## CaSr<sub>2</sub>NAs in Imma
r2SCAN results
calculated largest gap near E<sub>F</sub>: 0.737 eV
calculated E<sub>LUMO</sub> − E<sub>HOMO</sub>: 0.737 eV

## In<sub>2</sub>RaP<sub>2</sub> in P6<sub>3</sub>/mmc
LAK results
calculated largest gap near E<sub>F</sub>: 0.686 eV
calculated E<sub>LUMO</sub> − E<sub>HOMO</sub>: 0.686 eV

## Al<sub>4</sub>Ga<sub>4</sub>Te<sub>3</sub>Se<sub>5</sub> in P3m1, neutral Se vacancy (site 3 of 5), 48-atom cell
HSE06+D3(BJ) results
calculated largest gap near E<sub>F</sub>: 0.826 eV
calculated E<sub>LUMO</sub> − E<sub>HOMO</sub>: 0.826 eV

## InAuHf in F-43m
HISS results
calculated largest gap near E<sub>F</sub>: 0.624 eV
calculated E<sub>LUMO</sub> − E<sub>HOMO</sub>: 0.624 eV

## TiHfSi<sub>2</sub>O<sub>8</sub> in Pm, Zr substituting for Hf, 1 in 4
DD-RSH-CAM results
calculated largest gap near E<sub>F</sub>: 5.047 eV
calculated E<sub>LUMO</sub> − E<sub>HOMO</sub>: 5.047 eV

## ReAcMgO<sub>6</sub> in P312
HSE06 results
calculated largest gap near E<sub>F</sub>: 3.163 eV
calculated E<sub>LUMO</sub> − E<sub>HOMO</sub>: 3.163 eV

## Zn<sub>4</sub>HgCd<sub>3</sub>S<sub>8</sub> in Pm, Au substituting for Zn (site 1 of 4), 1 in 8
PBEsol results
remark: doubtful
calculated largest gap near E<sub>F</sub>: 0.616 eV

## In3GaAl4P8 in Pm, neutral P vacancy (site 2 of 8), 32-atom cell
DD-RSH-CAM results
calculated largest gap near E<sub>F</sub>: 0.373 eV
calculated E<sub>LUMO</sub> − E<sub>HOMO</sub>: 0.000 eV

## Ag<sub>2</sub>BeGeSe<sub>4</sub> in I-4
RS-DDH results
calculated largest gap near E<sub>F</sub>: 1.633 eV
calculated E<sub>LUMO</sub> − E<sub>HOMO</sub>: 1.633 eV

## LiRbTe in P4/nmm, neutral H interstitial, 48-atom cell
r²SCAN+D3(BJ) results
calculated largest gap near E<sub>F</sub>: 2.329 eV
calculated E<sub>LUMO</sub> − E<sub>HOMO</sub>: 0.630 eV

## Zn<sub>7</sub>Se<sub>5</sub>Te<sub>2</sub> in R3m, neutral Li interstitial, 42-atom cell
PBEsol results
calculated largest gap near E<sub>F</sub>: 0.284 eV
calculated E<sub>LUMO</sub> − E<sub>HOMO</sub>: 0.000 eV

## CsRbBrI in P4/mmm
HSE06 results
calculated largest gap near E<sub>F</sub>: 4.969 eV
calculated E<sub>LUMO</sub> − E<sub>HOMO</sub>: 4.969 eV

## In<sub>2</sub>S<sub>3</sub> in I4<sub>1</sub>md, Br substituting for S (2-fold site), 1 in 18
HSE06 results
calculated largest gap near E<sub>F</sub>: 1.997 eV
calculated E<sub>LUMO</sub> − E<sub>HOMO</sub>: 0.000 eV
experiment: undoped In2S3 (β, I41/amd): band gap = 2.0 eV (direct)

## Mg2GaSbN4 in Pmn21
RS-DDH results
calculated largest gap near E<sub>F</sub>: 2.941 eV
calculated E<sub>LUMO</sub> − E<sub>HOMO</sub>: 2.941 eV

## LiC2H3O5 in P1, N substituting for O (site 4 of 5), 1 in 20
HSE06 results
calculated largest gap near E<sub>F</sub>: 3.490 eV
calculated E<sub>LUMO</sub> − E<sub>HOMO</sub>: 0.998 eV
total spin magnetic moment of the cell: 1 μB
largest local spin magnetic moment μ<sub>spin</sub>: 0.238 μB

## TaTe<sub>2</sub>H in R3m
optPBE-vdW results
calculated largest gap near E<sub>F</sub>: 1.300 eV
calculated E<sub>LUMO</sub> − E<sub>HOMO</sub>: 1.300 eV